First-principles data

When wurtzite Al0.67Sc0.33N with Be on 2.08% of the cation sites and O on 2.08% of the anion sites (stress-free, one quasi-random Al31Sc16BeN47O cell) is calculated with r²SCAN+rVV10, the mean Born effective charge of N (perpendicular to c) is -2.75 e, the mean Born effective charge of N (along c) is -2.92 e, the mean Born effective charge of O (perpendicular to c) is -2.26 e and the mean Born effective charge of O (along c) is -2.69 e.

When wurtzite Al0.67Sc0.33N with Hf on 12.5% of the cation sites and compensating vacancies on 4.17% of the cation sites (stress-free, one quasi-random Al24Sc16Hf6N48 cell) is calculated with r²SCAN+rVV10, the mean Born effective charge of N (perpendicular to c) is -2.83 e and the mean Born effective charge of N (along c) is -3.14 e.

We ran r²SCAN+rVV10 on wurtzite Al0.83Sc0.17N with Ga on 33.3% of the cation sites (stress-free, one quasi-random Al24Ga16Sc8N48 cell) and found that its mean Born effective charge of N (perpendicular to c) is -2.67 e and its mean Born effective charge of N (along c) is -2.82 e.

We ran r²SCAN+rVV10 on Zn/Hf co-substituted wurtzite AlN with cation-site fractions of 16.7% Zn and 16.7% Hf (fully relaxed Al$_{32}$Zn$_{8}$Hf$_{8}$N$_{48}$ supercell, one special quasi-random structure) and found that its mean Born effective charge of N (perpendicular to c) is -2.66 e and its mean Born effective charge of N (along c) is -2.85 e.

When Mg/Zr co-substituted wurtzite GaN with cation-site fractions of 8.33% Mg and 8.33% Zr ((0001) film, ε$_{xx}$ = ε$_{yy}$ = +2%, single SQS cell (Ga$_{40}$Mg$_{4}$Zr$_{4}$N$_{48}$)) is calculated with r²SCAN+rVV10, the mean Born effective charge of N (perpendicular to c) is -2.72 e and the mean Born effective charge of N (along c) is -2.88 e.

When Ca/Si co-substituted wurtzite AlN with cation-site fractions of 16.7% Ca and 16.7% Si ((0001) film, ε$_{xx}$ = ε$_{yy}$ = -1%, single SQS cell (Al$_{32}$Ca$_{8}$Si$_{8}$N$_{48}$)) is calculated with r²SCAN+rVV10, the mean Born effective charge of N (perpendicular to c) is -2.61 e and the mean Born effective charge of N (along c) is -2.70 e.

When wurtzite-structure Ga$_{0.75}$Sc$_{0.25}$N with 2.08% of its cation sites occupied by Y (fully relaxed Ga$_{35}$Sc$_{12}$YN$_{48}$ supercell, one special quasi-random structure) is calculated with r²SCAN+rVV10, the mean Born effective charge of N (perpendicular to c) is -2.79 e and the mean Born effective charge of N (along c) is -2.93 e.

We ran r²SCAN+rVV10 on wurtzite Al0.75Sc0.25N with Zr on 6.25% of the cation sites and compensating vacancies on 2.08% of the cation sites (stress-free, one quasi-random Al32Sc12Zr3N48 cell) and found that its mean Born effective charge of N (perpendicular to c) is -2.76 e and its mean Born effective charge of N (along c) is -2.97 e.

We ran r²SCAN+rVV10 on Be/Ti co-substituted wurtzite GaN with cation-site fractions of 8.33% Be and 8.33% Ti (fully relaxed Ga$_{40}$Be$_{4}$Ti$_{4}$N$_{48}$ supercell, one special quasi-random structure) and found that its mean Born effective charge of N (perpendicular to c) is -2.67 e and its mean Born effective charge of N (along c) is -2.84 e.

We ran r²SCAN+rVV10 on wurtzite Al0.83Sc0.17N with In on 16.7% of the cation sites (stress-free, one quasi-random Al32Sc8In8N48 cell) and found that its mean Born effective charge of N (perpendicular to c) is -2.68 e and its mean Born effective charge of N (along c) is -2.83 e.

We ran r²SCAN+rVV10 on Mg/Ta co-substituted wurtzite GaN with cation-site fractions of 4.17% Mg and 2.08% Ta (fully relaxed Ga$_{45}$Mg$_{2}$TaN$_{48}$ supercell, one special quasi-random structure) and found that its mean Born effective charge of N (perpendicular to c) is -2.63 e and its mean Born effective charge of N (along c) is -2.78 e.

We ran r²SCAN+rVV10 on wurtzite GaN with Zn on 16.7% of the cation sites and Ti on 16.7% of the cation sites ((0001) film at -2% biaxial strain, one quasi-random Ga32Zn8Ti8N48 cell) and found that its mean Born effective charge of N (perpendicular to c) is -2.73 e and its mean Born effective charge of N (along c) is -2.89 e.

We ran r²SCAN+rVV10 on Mg/Zr co-substituted wurtzite AlN with cation-site fractions of 25% Mg and 25% Zr (fully relaxed Al$_{24}$Mg$_{12}$Zr$_{12}$N$_{48}$ supercell, one special quasi-random structure) and found that its mean Born effective charge of N (perpendicular to c) is -2.76 e and its mean Born effective charge of N (along c) is -2.98 e.

We ran r²SCAN+rVV10 on Mg/Ti co-substituted wurtzite GaN with cation-site fractions of 16.7% Mg and 16.7% Ti ((0001) film, ε$_{xx}$ = ε$_{yy}$ = -2%, single SQS cell (Ga$_{32}$Mg$_{8}$Ti$_{8}$N$_{48}$)) and found that its mean Born effective charge of N (perpendicular to c) is -2.70 e and its mean Born effective charge of N (along c) is -2.85 e.

When wurtzite-structure Al$_{0.67}$Sc$_{0.33}$N with 8.33% of its cation sites occupied by La ((0001) film, ε$_{xx}$ = ε$_{yy}$ = +1%, single SQS cell (Al$_{28}$Sc$_{16}$La$_{4}$N$_{48}$)) is calculated with r²SCAN+rVV10, the mean Born effective charge of N (perpendicular to c) is -2.89 e and the mean Born effective charge of N (along c) is -3.04 e.

We ran r²SCAN+rVV10 on B/Y co-substituted wurtzite AlN with cation-site fractions of 8.33% B and 8.33% Y (fully relaxed Al$_{40}$B$_{4}$Y$_{4}$N$_{48}$ supercell, one special quasi-random structure) and found that its mean Born effective charge of N (perpendicular to c) is -2.61 e and its mean Born effective charge of N (along c) is -2.75 e.